{"compound": "titanium-doped Hf0.5Zr0.5O2 in the polar Pca2_1 phase, Ti on 6.25% of cation sites", "system": "biaxially strained (-2%) (111) film, single Hf15Zr15Ti2O64 SQS, coherent polarization reversal, O-crossing path through Pbcm (cation planes traversed)", "method": "r²SCAN", "remark": "the same calculation in r2SCAN+rVV10 missed its lab check; real films switch at far lower fields", "intrinsic switching field from the maximum slope of the energy path, forward [MV/cm]": 15.1, "theoretical intrinsic coercivity from the steepest slope of the polarization-reversal path, backward [MV/cm]": 14.7}
{"compound": "SiH2(NHtBu)2 adsorbed on amorphous InGaZnO4 with 6.9 OH per nm²", "system": "molecular adsorption, coverage 0.43 nm⁻²", "method": "r2SCAN+rVV10", "remark": "one small patch, and a learned potential made the glass; the surface is metastable, as it has a lower form; a bond of the surface opens", "surface deformation energy [eV]": 2.14, "distortion energy of the adsorbate, E_dist,ads [eV]": 2.48, "interaction energy between the distorted adsorbate and distorted surface [eV]": -6.31, "adsorption energy contribution from nonlocal vdW correlation [eV]": -0.62}
{"compound": "atomic F adsorbed on Si-terminated C49-TiSi2(021) (axes a < c < b)", "method": "rev-vdW-DF2", "ΔZPE of adsorption [eV]": 0.05, "q_ads (Bader) [e]": -0.86, "work-function difference between the surface with and without the adsorbate, one adsorbate per 1.36 nm² [eV]": -0.02, "upper end of the adsorbate's harmonic vibrational spectrum [cm^-1]": 489}
{"compound": "phenol adsorbed on fluorinated α-Al2O3(0001), with 15.3 bridging F per nm²", "system": "molecular adsorption, coverage 0.73 nm⁻²", "method": "rev-vdW-DF2//r2SCAN+rVV10", "remark": "not checked against measurements", "adsorbate binding energy Eb (more negative = stronger binding) [eV]": -0.38}
{"compound": "Hf0.5Zr0.5O2, polar orthorhombic phase (Pca21)", "system": "(111) film biaxially strained by -3%, one Hf16Zr16O64 SQS, P reversal in 32 f.u., lowest path found, path unconstrained", "method": "r2SCAN+rVV10", "remark": "not checked against measurements; the path passes a structure below both polar states", "polarisation switching barrier [meV per formula unit]": 20.1}
{"compound": "5-layer stack of WSe2 in AbA CaC BcB CaC AcA stacking", "system": "site order: bottom to top, uppercase = anion", "method": "HSE06-D3(BJ) on r2SCAN+rVV10 geometries", "remark": "not checked against measurements", "dipole potential step (upper vacuum relative to lower vacuum) [mV]": 45.1, "2D polarization Pz (+z upward, normal to the layers) [pC/m]": 0.399}
{"compound": "elementary step *HCl → *Cl + *H on the Si-terminated (110) surface of Mo3Si", "method": "harmonic transition-state theory on r2SCAN+rVV10//rev-vdW-DF2", "remark": "the same calculation in rev-vdW-DF2 missed its lab check on barriers; the saddle is mainly another motion than the bond's breaking", "log10 of the forward rate coefficient in s⁻¹ at 200 °C": 12.7, "log10 of the forward rate coefficient in s⁻¹ at 300 °C": 12.8, "log10 of the forward rate coefficient in s⁻¹ at 400 °C": 12.8, "common logarithm of the rate constant of the back reaction in s⁻¹ per site, at 300 °C and unit coverages": 6.1, "log10 γ at 300 °C, γ = reaction probability per gas-surface collision": 0.0}
{"compound": "the gas-phase reaction AsMe2F → AsMe2 + F", "method": "r2SCAN-D4//PBE0-D3(BJ)", "reaction enthalpy for bond cleavage at 298 K [kJ/mol]": 449.3}
{"compound": "MoCl2 adsorbed on Mo(110)", "method": "rev-vdW-DF2", "shortest Mo-Mo bond length at the adsorbate/surface interface [angstrom]": 2.46, "d_min(Cl–Mo), adsorbate Cl to surface Mo [angstrom]": 2.53, "molybdenum–chlorine bond length in the adsorbate [angstrom]": 2.38}
{"compound": "gaseous AuBr⁻", "system": "doublet, anion of: gold monobromide", "method": "ωB97X-D3(BJ)", "internuclear separation R(Au–Br) [angstrom]": 2.532}
{"compound": "non-crystalline SiO2 with free OH at an areal density of 1.4 nm⁻²", "system": "etch step (*O)2SiF2 + HF(g) + HF(g) → (*O)SiF3 + *OH + HF(g) (HF breaking the Si-O back bond, with a second HF as the proton's relay; once the site has reacted with 1 HF), cleavage of the 1.60 Å bond of the Si initially coordinated by F at 1.58 and 1.58 Å and O at 1.59 and 1.60 Å, cell area 1.45 nm²", "method": "r2SCAN+rVV10", "remark": "this method missed its lab check on barriers; one patch of a glass that a learned potential made; one site of one small amorphous model; the surface is metastable, as it has a lower form", "relative TS energy (separated reactants = 0) [eV]": -0.36, "reverse barrier height measured from the adsorbed product state [eV]": 0.58}
{"compound": "amorphous In-Ga-Zn oxide (In:Ga:Zn = 1:3:2)", "system": "O atom (neighbours Ga at 1.86 Å (which has 5 O), Zn at 2.00 Å (5 O), In at 2.20 Å (6 O), Zn at 2.40 Å (4 O); 2.91 Å from the defect) at interstitial H (charge -1; as H on metal; nearest metals Zn at 1.6 Å, Ga at 2.2 Å, Zn at 2.7 Å, Ga at 2.9 Å and In at 3.0 Å)", "method": "HSE06 on r2SCAN geometries", "remark": "such values missed their lab check; a learned potential made the glass; usually not the lowest form at this charge", "nuclear quadrupole coupling constant C_Q of ¹⁷O [MHz]": 3.96, "asymmetry ηQ of the quadrupole coupling tensor": 0.51}
{"compound": "non-crystalline In–Ga–Zn oxide with [In]:[Ga]:[Zn] = 2:1:2", "system": "Zn atom (neighbours O at 1.95, 1.97 and 2.04 Å; nearest metal Zn at 2.82 Å; 1.81 Å from the defect) with the most spin in its sphere at an O vacancy (charge +1; the missing O was bonded to 2 In and 2 Zn; nearest metals Zn at 1.8 Å, Zn at 1.9 Å, In at 2.2 Å, In at 2.6 Å and Ga at 3.3 Å)", "method": "HSE06 on r2SCAN geometries", "remark": "not checked against measurements; a learned potential made the glass; it may ionize in a larger cell; the isotropic part lacks core polarization; this form is never the stable one in HSE06", "isotropic part of the ⁶⁷Zn hyperfine interaction [MHz]": 235, "smallest-magnitude principal value of the ⁶⁷Zn hyperfine tensor [MHz]": 225, "intermediate-magnitude principal value of the ⁶⁷Zn hyperfine tensor [MHz]": 228, "largest-magnitude principal value of the ⁶⁷Zn hyperfine tensor [MHz]": 253}
{"compound": "N dangling bond (backed by two Si) with added H near the interface of SiO2 on Si3N4", "system": "distance from interface 2 into the amorphous Si3N4: 3.7 Å", "method": "HSE", "remark": "one site in one model", "total spin magnetisation in charge state 0 [μB]": 0.00}
{"compound": "SiF3I(ads) → SiF3(ads) + I(ads) on Si-terminated CoSi2(111)", "method": "RPBE//rev-vdW-DF2", "remark": "not checked against measurements", "reaction energy with each species adsorbed separately [eV]": -0.96}
{"compound": "clean RuAl(110)", "system": "surface Ru atom (bonded to H, 6 Al and 4 Ru; level with the adsorbate-free surface's top heavy atom; one of 2 alike) beside reacted SiH3 (split into SiH (on Ru) and 2 × H (on Ru)), surface coverage 1.00 nm⁻²", "method": "r2SCAN ΔSCF on r2SCAN+rVV10 geometries", "remark": "its lab check passed, but had no case like this; its calibration, in a metal, may not carry over; other products may be lower", "Ru 3d5/2 binding energy (referenced to the Fermi level, calibrated to one measured line) [eV]": 278.62}
{"compound": "interstitial H in amorphous In-Ga-O with an In/Ga atomic ratio of 1/5", "system": "180-atom model no. 5, EF = E_CBM, chemical potential from ½H2", "method": "DD-PBE0", "remark": "a learned potential made the glass; the activation energy is too high, to judge by measurements", "formation plus migration energy for long-range diffusion, from the lowest-energy site, charge state +1 [eV]": 1.39}
{"compound": "O-transfer step from adsorbed O3 to the Ru(10-15) surface, O3* → O2* + O*", "method": "RPBE//rev-vdW-DF2", "remark": "it probably has a faster way to split; no saddle, as the path falls straight to the products; further bonds break past the saddle", "barrier along the proposed path, relative to the adsorbed reactant [eV]": 0.33, "maximum energy along the proposed reaction path, relative to the gas-phase reactant [eV]": -3.00}
{"compound": "one additional N atom incorporated in an amorphous TaN matrix", "system": "mean value for the set of cells", "method": "r²SCAN", "remark": "not checked against measurements; the glass itself settled at a site, which makes this unsure; a most stable site has a host atom moved to another place, and a lower one may have been missed; a learned potential made the glass", "zero-point correction to the solution energy at the most stable site (from N2 gas) [eV]": 0.03}
{"compound": "NiAl", "space_group": "Pm-3m", "system": "interstitial B (B_{i})", "method": "GGA-PBEsol", "remark": "not checked against measurements", "E_f − E_f,min for B sites, Ni-rich limit bounded by zero native defect formation energy [eV]": 1.92, "E_f − E_f,min for B sites, Al-rich limit bounded by zero native defect formation energy [eV]": 1.21, "formation energy relative to the most stable B site, at the midpoint of the chemical potential range [eV]": 1.43}
{"compound": "aqueous-phase Si–H scission by OH⁻ in the SiH(SiH3)2-H cluster model of Si", "system": "extra explicit waters: 2, etchant: 1 M, mechanism: associative", "method": "r2SCAN-D4/SMD//B3LYP-D4", "remark": "this method missed its lab check; in ωB97M-V/SMD it lies below a neighboring minimum, so is no barrier from that side", "free energy of the third activated complex (H transfer) relative to the sum of the individual reactant free energies at 25 °C [kJ/mol]": 33.3}
{"compound": "surface reaction TaBr5* + AlCl2* ⟶ TaBr4* + AlBrCl2* on the Al-terminated Al3Ta(110) slab", "method": "r2SCAN+rVV10//rev-vdW-DF2", "remark": "the same calculation in rev-vdW-DF2 missed its lab check; further bonds break past the saddle", "activation barrier with respect to the separately adsorbed reactants [eV]": 0.12}
{"compound": "ZnO (wurtzite), Cd content 25% of cation sites", "system": "fully relaxed Zn36Cd12O48 supercell, one special quasi-random structure", "method": "DFT-LDA", "remark": "not checked against measurements; the gap is narrow, which makes responses unsure", "static dielectric constant in the c-plane, strain-clamped": 11.27, "static k value along c at fixed strain": 11.80}
{"compound": "one added water molecule (whole or as two hydroxyls) in amorphous In-Ga oxide (In:Ga = 2:1)", "system": "charge 0, as two hydroxyls, with O bonded to Ga at 1.91 Å, In at 2.25 Å, and O bonded to In at 2.09 Å, In at 2.13 Å", "method": "r²SCAN", "remark": "a learned potential made the glass", "highest harmonic frequency from a partial Hessian of the defect atoms only [cm^-1]": 3596, "average Bader charge of those O atoms [e]": -1.29}